## aluminum nitride, Zn_Al–Ge_Al, charge +1, spin 1/2, about C1 symmetry, nucleus: N with 3 Al at 1.85 to 1.89 Å and 1 Zn at 1.95 Å, 3.29 Å from the atom with the most spin
r2SCAN on HSE06 geometries results
remark: in a test radical the isotropic part was over 25% off the all-electron value
¹⁴N Fermi contact hyperfine constant: 4.14 MHz
axial part b of the ¹⁴N hyperfine interaction (A∥ = a_iso + 2b): 3.97 MHz

## gallium nitride, F_N–Al_Ga, charge +1, spin 1/2, about Cs symmetry, nucleus: N with 4 Ga at 1.91 to 1.97 Å, 3.75 Å from the atom with the most spin, mean of 2 alike
HSE06 results
remark: this charge is never the stable one
¹⁴N Fermi contact hyperfine constant: 10.8 MHz
axial part b of the ¹⁴N hyperfine interaction (A∥ = a_iso + 2b): 1.15 MHz
¹⁴N quadrupole coupling constant e²qQ/h: 0.51 MHz
electric field gradient asymmetry parameter: 0.50
Voronoi spin population of the atom: 0.026 electrons
PAW-sphere s spin population of the atom: 0.004 electrons

## h-boron nitride (#194), O_N–O_N, at the measured lattice, charge +1, spin 1/2, about Cs symmetry, nucleus: N with 3 B at 1.44 Å, 3.11 Å from the atom with the most spin
HSE06 results
¹⁴N Fermi contact hyperfine constant: 9.39 MHz
axial part b of the ¹⁴N hyperfine interaction (A∥ = a_iso + 2b): 1.93 MHz
¹⁴N quadrupole coupling constant e²qQ/h: -0.15 MHz
electric field gradient asymmetry parameter: 0.08
Voronoi spin population of the atom: 0.045 electrons
PAW-sphere s spin population of the atom: 0.003 electrons

## HfSiO4 (I41/amd), N on O's site next to N on O's site, charge -1, spin 1/2, about C1 symmetry, nucleus: N with 1 Si at 1.65 Å and 2 Hf at 2.03 to 2.19 Å, part of the defect, 2.74 Å from the atom with the most spin
DD-PBE0 on HSE06 geometries results
remark: this charge is never the stable one
¹⁴N Fermi contact hyperfine constant: 11.8 MHz
axial part b of the ¹⁴N hyperfine interaction (A∥ = a_iso + 2b): 7.29 MHz
¹⁴N quadrupole coupling constant e²qQ/h: 1.11 MHz
Voronoi spin population of the atom: 0.140 electrons

## zinc oxide, Na_Zn–N_O, charge +2, spin 1, about C1 symmetry, nucleus: N with 1 O at 1.25 Å, 2 Zn at 2.08 to 2.10 Å and 1 Na at 2.77 Å, part of the defect and with the most spin
PBEsol on HSE06 geometries results
¹⁴N Fermi contact hyperfine constant: 12.9 MHz
axial part b of the ¹⁴N hyperfine interaction (A∥ = a_iso + 2b): -14.8 MHz
¹⁴N quadrupole coupling constant e²qQ/h: 2.03 MHz
Voronoi spin population of the atom: 1.063 electrons

## carbon (#227), Sn_C–N_C, charge 0, spin 1/2, about Cs symmetry, nucleus: N with 2 C at 1.41 Å and 1 Sn at 1.85 Å, part of the defect, 2.01 Å from the atom with the most spin
PBEsol on HSE06 geometries results
¹⁴N Fermi contact hyperfine constant: 123 MHz
axial part b of the ¹⁴N hyperfine interaction (A∥ = a_iso + 2b): 9.54 MHz
¹⁴N quadrupole coupling constant e²qQ/h: 3.68 MHz
Voronoi spin population of the atom: 0.191 electrons

## ordered Hf0.5Zr0.5O2 (#7), Y_Zr–N_O, polar orthorhombic phase, Hf and Zr in alternate (001) planes, charge +1, spin 1/2, on the O site with 2 Hf and 1 Zr at a mean 2.11 Å, about C1 symmetry, nucleus: N with 1 O at 1.36 Å, 2 Hf at 2.16 to 2.23 Å and 1 Y at 2.62 Å, part of the defect and with the most spin
HSE06 results
¹⁴N Fermi contact hyperfine constant: 21.4 MHz
axial part b of the ¹⁴N hyperfine interaction (A∥ = a_iso + 2b): 34.8 MHz
¹⁴N quadrupole coupling constant e²qQ/h: -6.88 MHz
electric field gradient asymmetry parameter: 0.49
Voronoi spin population of the atom: 0.673 electrons
PAW-sphere s spin population of the atom: 0.016 electrons

## disilicon dinitride oxide (#36), N_O–N_O, charge +1, spin 1/2, about Cs symmetry, nucleus: N with 1 N at 1.37 Å and 2 Si at 1.84 Å, part of the defect and with the most spin
HSE06 results
¹⁴N Fermi contact hyperfine constant: 22.7 MHz
axial part b of the ¹⁴N hyperfine interaction (A∥ = a_iso + 2b): 26.8 MHz
¹⁴N quadrupole coupling constant e²qQ/h: 3.62 MHz
electric field gradient asymmetry parameter: 0.41
Voronoi spin population of the atom: 0.500 electrons
PAW-sphere s spin population of the atom: 0.014 electrons